Simulation summary

Compound, Case, Theory, Remark, Result
monoclinic P21/c ZrO₂ with 12.5% cation-site La doping and 3.12% of O sites vacant for charge compensation, "polar-phase (001) in-plane lattice, ε∥ = +2%, this phase in its lowest-energy epitaxial orientation, single quasirandom Zr₂₈La₄O₆₂ supercell", r2SCAN+rVV10, -, "ECN(La) 6.6; d_mean(La), bond length 2.397 Å; ECN(Zr) 6.5; d_mean(Zr), bond length 2.138 Å; ECN(O) 3.3; d_mean(O), bond length 2.152 Å"
tetragonal (P42/nmc) ZrO2 with La on 12.5% of the cation sites and F on 6.25% of the anion sites, "stress-free, one quasi-random Zr28La4O60F4 cell", r2SCAN+rVV10, "the tetragonal cell is distorted, and is tetragonal only on average", "ECN(La) 7.9; d_mean(La), bond length 2.431 Å; ECN(Zr) 6.6; d_mean(Zr), bond length 2.152 Å; ECN(F) 2.7; d_mean(F), bond length 2.229 Å"
"ZrO₂, tetragonal, S.G. P42/nmc, cation sites 6.25% La and 6.25% Ta", "polar-phase (001) in-plane lattice, ε∥ = 0%, this phase in its lowest-energy epitaxial orientation, single quasirandom Zr₂₈La₂Ta₂O₆₄ supercell", r2SCAN+rVV10, -, "ECN(La) 7.8; d_mean(La), bond length 2.414 Å; ECN(Zr) 6.4; d_mean(Zr), bond length 2.145 Å; ECN(Ta) 5.0; d_mean(Ta), bond length 1.955 Å"
monoclinic P21/c Hf₀.₅Zr₀.₅O₂ with 6.25% cation-site La doping and 1.56% of O sites vacant for charge compensation, "polar-phase (111) in-plane lattice, ε∥ = -3%, this phase in its lowest-energy epitaxial orientation, single quasirandom Hf₁₅Zr₁₅La₂O₆₃ supercell", r2SCAN+rVV10, -, "ECN(La) 5.8; d_mean(La), bond length 2.351 Å; ECN(Hf) 6.5; d_mean(Hf), bond length 2.114 Å; ECN(Zr) 6.5; d_mean(Zr), bond length 2.125 Å"
"Pca2_1 Hf₀.₅Zr₀.₅O₂:(La,Si) with 12.5% La and 6.25% Si on the cation sublattice and 3.12% charge-compensating V_O on the O sublattice", "zero stress, one Hf₁₃Zr₁₃La₄Si₂O₆₂ special quasirandom structure (SQS)", r2SCAN+rVV10, -, "ECN(La) 7.3; d_mean(La), bond length 2.445 Å; ECN(Hf) 6.2; d_mean(Hf), bond length 2.108 Å; ECN(Zr) 6.2; d_mean(Zr), bond length 2.132 Å"
"tetragonal (P42/nmc) ZrO₂ co-doped with La on 12.5% and Ge on 6.25% of the cation sites, with compensating vacancies on 3.12% of the O sites", "zero stress, one Zr₂₆La₄Ge₂O₆₂ special quasirandom structure (SQS)", r2SCAN+rVV10, "the tetragonal cell is distorted, and is tetragonal only on average", "ECN(La) 7.6; d_mean(La), bond length 2.435 Å; ECN(Zr) 6.6; d_mean(Zr), bond length 2.151 Å; ECN(Ge) 4.0; d_mean(Ge), bond length 1.786 Å"
"monoclinic (P21/c) ZrO2 with La on 12.5% of the cation sites, Ce on 6.25% of the cation sites and compensating vacancies on 3.12% of the O sites", "stress-free, one quasi-random Zr26La4Ce2O62 cell", r2SCAN+rVV10, -, "ECN(La) 6.7; d_mean(La), bond length 2.401 Å; ECN(Zr) 6.4; d_mean(Zr), bond length 2.141 Å; ECN(Ce) 6.6; d_mean(Ce), bond length 2.275 Å"
cation-codoped polar orthorhombic ZrO₂ containing La (6.25% of cation sites) and Nb (6.25% of cation sites), "zero stress, one Zr₂₈La₂Nb₂O₆₄ special quasirandom structure (SQS)", r2SCAN+rVV10, -, "ECN(La) 6.8; d_mean(La), bond length 2.375 Å; ECN(Zr) 6.7; d_mean(Zr), bond length 2.147 Å; ECN(Nb) 6.2; d_mean(Nb), bond length 2.038 Å"
tetragonal (P42/nmc) ZrO₂:La with La at a cation-site fraction of 6.25% and compensating V_O at an O-site fraction of 1.56%, "polar-phase (001) in-plane lattice, ε∥ = 0%, this phase in its lowest-energy epitaxial orientation, single quasirandom Zr₃₀La₂O₆₃ supercell", r2SCAN+rVV10, -, "ECN(La) 7.1; d_mean(La), bond length 2.419 Å; ECN(Zr) 6.3; d_mean(Zr), bond length 2.143 Å; ECN(O) 3.2; d_mean(O), bond length 2.152 Å"
nonpolar orthorhombic Pbcn Hf₀.₅Zr₀.₅O₂ co-doped with 12.5% La on the cation sublattice and 6.25% F on the anion sublattice, "zero stress, one Hf₁₄Zr₁₄La₄O₆₀F₄ special quasirandom structure (SQS)", r2SCAN+rVV10, -, "ECN(La) 7.3; d_mean(La), bond length 2.424 Å; ECN(Hf) 5.8; d_mean(Hf), bond length 2.100 Å; ECN(Zr) 6.0; d_mean(Zr), bond length 2.110 Å"
Hf₀.₅Zr₀.₅O₂ in the monoclinic P21/c phase with cation-site fractions of 3.12% La and 3.12% Sc and a compensating O-site vacancy fraction of 1.56%, "zero stress, one Hf₁₅Zr₁₅LaScO₆₃ special quasirandom structure (SQS)", r2SCAN+rVV10, -, "ECN(La) 5.8; d_mean(La), bond length 2.363 Å; ECN(Hf) 6.6; d_mean(Hf), bond length 2.124 Å; ECN(Zr) 6.6; d_mean(Zr), bond length 2.139 Å"
monoclinic (P21/c) ZrO2 with La on 3.12% of the cation sites and Ta on 3.12% of the cation sites, "stress-free, one quasi-random Zr30LaTaO64 cell", r2SCAN+rVV10, -, "ECN(La) 6.7; d_mean(La), bond length 2.355 Å; ECN(Zr) 6.7; d_mean(Zr), bond length 2.144 Å; ECN(Ta) 6.6; d_mean(Ta), bond length 2.048 Å"
tetragonal (P42/nmc) HfO2 with La on 6.25% of the cation sites and compensating vacancies on 1.56% of the O sites, "clamped to the polar phase's (001) plane at -1% biaxial strain, in its own lowest orientation, one quasi-random Hf30La2O63 cell", r2SCAN+rVV10, "the tetragonal cell is distorted, and is tetragonal only on average", "ECN(La) 7.6; d_mean(La), bond length 2.430 Å; ECN(Hf) 6.6; d_mean(Hf), bond length 2.124 Å; ECN(O) 3.3; d_mean(O), bond length 2.132 Å"
"(La, Ta):HfO₂, antipolar orthorhombic Pbca, La/(all cations) = 3.12%, Ta/(all cations) = 3.12%", "zero stress, one Hf₃₀LaTaO₆₄ special quasirandom structure (SQS)", r2SCAN+rVV10, -, "ECN(La) 6.9; d_mean(La), bond length 2.366 Å; ECN(Hf) 6.8; d_mean(Hf), bond length 2.135 Å; ECN(Ta) 6.7; d_mean(Ta), bond length 2.049 Å"
polar orthorhombic (Pca21) Hf0.5Zr0.5O2 with La on 12.5% of the cation sites and Nb on 12.5% of the cation sites, "stress-free, one quasi-random Hf12Zr12La4Nb4O64 cell", r2SCAN+rVV10, -, "ECN(La) 6.8; d_mean(La), bond length 2.375 Å; ECN(Hf) 6.6; d_mean(Hf), bond length 2.136 Å; ECN(Zr) 6.6; d_mean(Zr), bond length 2.149 Å"
tetragonal (P42/nmc) Hf0.5Zr0.5O2 with La on 12.5% of the cation sites and compensating vacancies on 3.12% of the O sites, "clamped to the polar phase's (111) plane at 0% biaxial strain, in its own lowest orientation, one quasi-random Hf14Zr14La4O62 cell", r2SCAN+rVV10, "the tetragonal cell is distorted, and is tetragonal only on average", "ECN(La) 7.6; d_mean(La), bond length 2.445 Å; ECN(Hf) 6.7; d_mean(Hf), bond length 2.140 Å; ECN(Zr) 6.6; d_mean(Zr), bond length 2.150 Å"
tetragonal (P42/nmc) Hf0.5Zr0.5O2 with La on 12.5% of the cation sites and Ta on 12.5% of the cation sites, "stress-free, one quasi-random Hf12Zr12La4Ta4O64 cell", r2SCAN+rVV10, "the tetragonal cell is distorted, and is tetragonal only on average; the atoms moved further after the cell was relaxed, which leaves some stress", "ECN(La) 7.8; d_mean(La), bond length 2.429 Å; ECN(Hf) 6.8; d_mean(Hf), bond length 2.147 Å; ECN(Zr) 6.5; d_mean(Zr), bond length 2.147 Å"
HfO₂ in the monoclinic P21/c phase with cation-site fractions of 12.5% La and 6.25% Ce and a compensating O-site vacancy fraction of 3.12%, "zero stress, one Hf₂₆La₄Ce₂O₆₂ special quasirandom structure (SQS)", r2SCAN+rVV10, -, "ECN(La) 6.5; d_mean(La), bond length 2.397 Å; ECN(Hf) 6.4; d_mean(Hf), bond length 2.123 Å; ECN(Ce) 6.6; d_mean(Ce), bond length 2.273 Å"
"tetragonal (P42/nmc) Hf0.5Zr0.5O2 with La on 6.25% of the cation sites, Ge on 3.12% of the cation sites and compensating vacancies on 1.56% of the O sites", "stress-free, one quasi-random Zr15Hf14La2GeO63 cell", r2SCAN+rVV10, -, "ECN(La) 7.8; d_mean(La), bond length 2.428 Å; ECN(Hf) 6.7; d_mean(Hf), bond length 2.142 Å; ECN(Zr) 6.5; d_mean(Zr), bond length 2.144 Å"
Ruddlesden-Popper Sr4Ti3O10 with 2 La for Sr and 2 Al for Ti in 2 formula units, "lowest arrangement found, stress-free, space group C2", r2SCAN+rVV10, not checked against measurements, effective co-ordination number of lanthanum 11.8; maximum deviation of lanthanum from its ideal crystallographic position 0.02 Å; average bond length at the Al sites 1.907 Å; shortest Al bond length 1.883 Å; effective co-ordination number of aluminum 6; maximum deviation of aluminum from its ideal crystallographic position 0.04 Å
tetragonal (P42/nmc) ZrO2 with La on 3.12% of the cation sites and Nb on 3.12% of the cation sites, "stress-free, one quasi-random Zr30LaNbO64 cell", r2SCAN+rVV10, -, "ECN(La) 7.8; d_mean(La), bond length 2.398 Å; ECN(Zr) 6.6; d_mean(Zr), bond length 2.153 Å; ECN(Nb) 4.2; d_mean(Nb), bond length 1.913 Å"
monoclinic P21/c HfO₂ with 18.8% cation-site La doping and 4.69% of O sites vacant for charge compensation, "zero stress, one Hf₂₆La₆O₆₁ special quasirandom structure (SQS)", r2SCAN+rVV10, -, "ECN(La) 6.5; d_mean(La), bond length 2.397 Å; ECN(Hf) 6.3; d_mean(Hf), bond length 2.120 Å; ECN(O) 3.1; d_mean(O), bond length 2.142 Å"
ZrO₂ with the monoclinic P21/c structure and dual cation substitution by La (6.25%) and W (3.12%), "zero stress, one Zr₂₉La₂WO₆₄ special quasirandom structure (SQS)", r2SCAN+rVV10, -, "ECN(La) 6.7; d_mean(La), bond length 2.359 Å; ECN(Zr) 6.7; d_mean(Zr), bond length 2.145 Å; ECN(W) 5.9; d_mean(W), bond length 1.957 Å"
"antipolar orthorhombic (Pbca) Hf0.5Zr0.5O2 with La on 3.12% of the cation sites, Y on 3.12% of the cation sites and compensating vacancies on 1.56% of the O sites", "stress-free, one quasi-random Hf15Zr15LaYO63 cell", r2SCAN+rVV10, -, "ECN(La) 6.3; d_mean(La), bond length 2.402 Å; ECN(Hf) 6.7; d_mean(Hf), bond length 2.129 Å; ECN(Zr) 6.7; d_mean(Zr), bond length 2.149 Å"